Ca1 Ga4 Ir1 (No. 63); r2SCAN; calcium electric field gradient (V_zz): 2.19 ×10²¹ V/m²; calcium electric field gradient (EFG) asymmetry parameter: 0.14; size of the Ca NMR quadrupolar coupling C_Q: 2.16 MHz; max. NQR freq. (Ca): 0.463 MHz
TlLa2ScO6 (P21/c); r2SCAN; thallium electric field gradient (V_zz): 6.45 ×10²¹ V/m²; thallium electric field gradient (EFG) asymmetry parameter: 0.32; lanthanum electric field gradient (V_zz): -13.9 ×10²¹ V/m²; lanthanum electric field gradient (EFG) asymmetry parameter: 0.45; size of the La NMR quadrupolar coupling C_Q: 69.3 MHz; max. NQR freq. (La): 14.5 MHz
Ni3 Zn2 (No. 166); r2SCAN; zinc electric field gradient (V_zz): 1.84 ×10²¹ V/m²; zinc electric field gradient (EFG) asymmetry parameter: 0.00; size of the Zn NMR quadrupolar coupling C_Q: 5.43 MHz; max. NQR freq. (Zn): 1.63 MHz
Ca3 Ga2 Zn4 (No. 12); r2SCAN; gallium electric field gradient (V_zz): 4.46 ×10²¹ V/m²; gallium electric field gradient (EFG) asymmetry parameter: 0.18; size of the Ga NMR quadrupolar coupling C_Q: 18.4 MHz; max. NQR freq. (Ga): 9.26 MHz